HSE06 hybrid DFT run on near-interface N_C in SiO₂/4H-SiC (polar faces), in 4H-SiC, 1.5 Å from Si-face SiO₂/4H-SiC(0001) interface 1, site coordinated by 4 Si (remark: one site in one model; one charge is only metastable; this method missed its lab check) finished: ε_vert(-1 → 0) − E_VBM of 4H-SiC = 2.38 eV, relaxation energy after the vertical transition from charge -1 to 0 = 1.05 eV, mass-weighted atomic displacement on charge capture or emission, ΔQ (0/-1) = 2.7 amu^½ Å